Calculated properties

r²SCAN+rVV10 predicts that the reaction SiH2Cl* → SiHCl* + H* (decomposition of an adsorbed fragment; the group's H moves to a surface Si atom that is three or more bonds from its site, and its Si atom bonds to a surface Si atom that is two bonds from its site) at the two atoms of one dimer (Ge-SiH2Cl and Ge-Cl) on otherwise clean Si(001)-2×1 (2.36 nm² cell) (remark: other bonds change too) has a H-Si bond length of the newly formed bond in the product of 1.49 angstrom and a d_Si-Si (new bond, final state) of 2.42 angstrom.
r²SCAN+rVV10 gives the reaction AsH2* → AsH* + H* (decomposition of an adsorbed fragment; the group's H moves to a surface Si atom that is bonded to its site, and its As atom bonds to a surface Si atom that is bonded to its site) at neighbouring atoms of two dimers in one row (Si-AsH2 and Si-H) on otherwise clean Si(001)-2×1 (2.36 nm² cell) (remark: a state with two lone dangling bonds may have a lower, spin-polarized form; the reference surface isn't in its lowest form) a H-Si bond length of the newly formed bond in the product of 1.50 angstrom and an As-Si bond length of the newly formed bond in the product of 2.39 angstrom.
r²SCAN+rVV10 gives the reaction C2H5* → H* + C2H4(g) (β-hydride elimination; the group's β H atom goes to the Si atom that bore the alkyl) at two neighbouring atoms of a step's edge (Si-C2H5 and Si-H) on bilayer-stepped 4H-SiC(000-1), otherwise H-saturated (2.62 nm² cell) a H-Si bond length of the newly formed bond in the product of 1.50 angstrom.
r²SCAN+rVV10 gives the reaction SiH2* → SiH* + H* (decomposition of an adsorbed fragment; the group's H moves to a surface Si atom that is bonded to its site) bridging neighbouring atoms of two dimers in one row (Si and Si) on Si(001)-2×1 surface with a single subsurface P atom beneath the reactive site, otherwise clean (2.36 nm² cell) a H-Si bond length of the newly formed bond in the product of 1.49 angstrom.
r²SCAN+rVV10 gives the reaction CH3O3S* + H2 → MeSO3H + H* at a full inhibitor layer of methanesulfonic acid (bound by MeSO3H + NH2* → CH3SO3* + NH3; 3.4 per nm²) on NH<sub>2</sub>/NH-terminated amorphous Si<sub>3</sub>N<sub>4</sub> (4.3 NH<sub>2</sub>/nm², 4.3 NH/nm²) (1.16 nm² cell) (remark: its edge-sharing tetrahedra may be unusually reactive; one patch of a glass that a learned potential made; the slab has a lower form) a length of the new H-Si bond in the product of 1.48 angstrom.